First-principles data

compound, symmetry, system, functional, remark, result, experimental value
CsNdTe2, R-3m, -, r2SCAN and r2SCAN+rVV10, -, electronic permittivity 5.96; ionic permittivity 6.53; refractive index 2.44; birefringence 0.325; reflectance below the gap 0.176; electronic polarisability 24.5 Å³ per formula unit, -
LaGd3O4Cl4, Amm2, -, r2SCAN, -, volume 18.0 Å³/atom, -
CuBSeS, Cc, negative charge carriers (e⁻), PBEsol on HSE06 bands with spin–orbit coupling, -, drift mobility at 300 K 740 cm²/(V s); weighted mobility at 300 K 200 cm²/(V s); diffusion coefficient at 300 K 19 cm²/s; momentum relaxation time at 300 K 170 fs; acoustic branches share of resistance to nearest 5 percent 30; conductivity mass at 300 K 0.42 m_e, -
Bi2TiO5, Cmc21, at 300 K, r2SCAN, -, lattice thermal conductivity (a) 1.1 W/(m K); lattice thermal conductivity (b) 1.3 W/(m K); lattice thermal conductivity (c) 1.6 W/(m K), -
infinite-layer CaCuO2, -, -, r2SCAN, -, mean linear thermal expansion at 300 K 13.6 ppm/K; fully quasi harmonic thermal expansion at 300 K 14.8 ppm/K; mean Gruneisen parameter at 300 K 1.69; thermal pressure at 300 K 5.0 MPa/K; zero point swelling 0.94 % of volume; volume at 300 K 11.83 Å³/atom, -
LaAuO, P4/nmm, holes, HSE06 with spin–orbit coupling, -, "highest power factor over relaxation time (with a coefficient of at least 100 microvolt per K, 300 K) 7.3 ×10¹⁰ W/(m K² s)", -
ZnMn2F6, P4_2/mnm, -, r2SCAN+U, -, energy above hull 3 meV/atom; density 4.23 g/cm³, -
BiP3O9, C2221, -, r2SCAN, -, highest polar longitudinal frequency 1352 cm-1, -
rock-salt YS, -, -, r2SCAN, -, electron phonon coupling lambda 0.71; three lowest branches share of lambda 85 %; superconducting temperature 4.4 K; superconducting temperature anisotropic 4.9 K; superconducting temperature by McMillan's formula 4.7 K; superconducting temperature by Allen and Dynes formula 4.9 K, "superconducting temperature 2.8 K (single crystal, approximate value, low temperature specific heat)"
Sc6IrO12, R-3, -, r2SCAN, -, net moment 0.00 μB/atom, -
Tl2HgSnTe4, I-42m, -, r2SCAN+rVV10, -, calculated least direct gap 0.62 eV; calculated band gap with spin-orbit coupling 0.16 eV, -
NiP2TeO8, P-1, -, r2SCAN+U, without LO-TO splitting, top optical phonon 1234 cm-1, -
gehlenite (Ca2Al2SiO7), -, -, r2SCAN, -, strongest infrared line 928 cm-1; strongest infrared line's intensity 1768 km/mol; total infrared intensity 7690 km/mol; highest polar longitudinal frequency 1014 cm-1, -
Li3AlN2, Ia-3, negative charge carriers (e⁻), r2SCAN with spin–orbit coupling, -, Seebeck coefficient at 900 K (doping 1e+18 per cm³) -616 μV/K; Seebeck coefficient at 900 K (doping 1e+19 per cm³) -419 μV/K; Seebeck coefficient at 900 K (doping 1e+20 per cm³) -227 μV/K; Seebeck coefficient at 900 K (doping 1e+21 per cm³) -76 μV/K, -
In3AlP4, P-43m, -, r2SCAN, -, largest shear thickness coupling k2 0.0 %; largest clamped film e31f 0.02 C/m²; largest harvesting figure 0 GPa, -
BaCu2GeS4, P3121, -, r2SCAN, -, nearest neighbours (Ge–S) 2.24 Å; nearest neighbours (Cu–S) 2.33 Å; nearest neighbours (Ba–S) 3.16 Å, -